Computed values

Task: estimate the DFT-PBEsol result for Nb2CAs MAX phase (space group P63/mmc).
Answer: D(E) averaged from about 0.2 eV below to about 0.2 eV above E_F 0.360 states/eV per atom

Task: estimate the PBE+SOC result for LiPt (space group P-6m2) (remark: doubtful).
Answer: D(E) averaged from about 0.2 eV below to about 0.2 eV above E_F 0.307 states/eV per atom

Task: estimate the PBE+U result for delafossite PtCoO2 (+4.5% biaxial strain in (0001), no Poisson relaxation).
Answer: D(E) averaged from about 0.2 eV below to about 0.2 eV above E_F 0.135 states/eV per atom, strain-induced change in total energy 53.56 meV per atom and avg. in-plane stress (+ = tension) 16.82 GPa

Q: What does DFT-PBE give for CaGe2 (space group I4/mmm)?
A: The D(E) averaged from about 0.2 eV below to about 0.2 eV above E_F is 0.506 states/eV per atom and the average Fermi velocity is 5.620 10⁵ m/s.

Q: What does DFT-r2SCAN give for LaRuGa (space group P4/nmm)?
A: The D(E) averaged from about 0.2 eV below to about 0.2 eV above E_F is 0.378 states/eV per atom, the Voigt–Reuss–Hill shear modulus is 26.99 GPa, the Hill Young's modulus E_H is 70.79 GPa, the C11 is 155.5 GPa, the C12 is 64.78 GPa and the C13 is 26.01 GPa.

Task: estimate the DFT-PBE result for A15 Ti3Sb.
Answer: D(E) averaged from about 0.2 eV below to about 0.2 eV above E_F 1.707 states/eV per atom

Task: estimate the DFT-PBE result for AlB2-type YB2.
Answer: D(E) averaged from about 0.2 eV below to about 0.2 eV above E_F 0.323 states/eV per atom and average Fermi velocity 6.043 10⁵ m/s

Q: What does DFT-PBEsol give for tetragonal YC2 (space group I4/mmm) (-2% uniaxial strain along [001])?
A: The D(E) averaged from about 0.2 eV below to about 0.2 eV above E_F is 0.241 states/eV per atom, the average Fermi velocity is 9.774 10⁵ m/s, the orientationally averaged unscreened plasma frequency is 7.149 eV, the unscreened plasma energy in the basal plane is 6.610 eV, the ħω_p,c is 8.120 eV and the (ρλ)_avg over directions is 10.14 10⁻¹⁶ Ω m².

Task: estimate the DFT (LDA) result for Ta2TiC3 (space group Immm).
Answer: D(E) averaged from about 0.2 eV below to about 0.2 eV above E_F 0.297 states/eV per atom

Q: What does DFT (LDA) give for AlTaCN (space group P3m1)?
A: The D(E) averaged from about 0.2 eV below to about 0.2 eV above E_F is 0.503 states/eV per atom and the average Fermi velocity is 2.550 10⁵ m/s.

Task: estimate the DFT-PBEsol result for TaHf2C3 (space group P-3m1) (fixed TaNb2C3 cell).
Answer: D(E) averaged from about 0.2 eV below to about 0.2 eV above E_F 0.226 states/eV per atom, orientationally averaged unscreened plasma frequency 5.425 eV, unscreened plasma energy in the basal plane 5.343 eV, ħω_p,c 5.587 eV, (ρλ)_avg over directions 12.36 10⁻¹⁶ Ω m² and in-plane ρλ product 12.78 10⁻¹⁶ Ω m²

Task: estimate the DFT-r2SCAN result for ScAuGe (space group P6_3mc) (remark: doubtful).
Answer: D(E) averaged from about 0.2 eV below to about 0.2 eV above E_F 0.134 states/eV per atom

Q: What does DFT-PBEsol give for hcp Mg (remark: doubtful)?
A: The D(E) averaged from about 0.2 eV below to about 0.2 eV above E_F is 0.377 states/eV per atom.

Q: What does WC give for TiNbCu2 (space group Pmmm) (fixed TiMoCu2 cell)?
A: The D(E) averaged from about 0.2 eV below to about 0.2 eV above E_F is 0.841 states/eV per atom and the average Fermi velocity is 4.202 10⁵ m/s.

Task: estimate the DFT (LDA) result for CuAl6 (space group R-3) (on the lattice of AgAl6).
Answer: D(E) averaged from about 0.2 eV below to about 0.2 eV above E_F 0.378 states/eV per atom

Task: estimate the revPBE result for ordered Nb0.5Ta0.5Mo (space group Fm-3m) (fixed NbWMo2 cell).
Answer: D(E) averaged from about 0.2 eV below to about 0.2 eV above E_F 0.567 states/eV per atom